At the HSE06 level, ClCsO₂(100) surface in Cmcm (12.9 Å thick film) shows a calculated E_gap of 4.23 eV. At the r2SCAN-L level, a neutral Ga vacancy (site 3 of 5) in InGa5Sb6 in P3m1 (48-atom cell, from the pure elements) (remark: doubtful: it includes the strain energy of another functional's geometry) shows an E_form of 2.08 eV.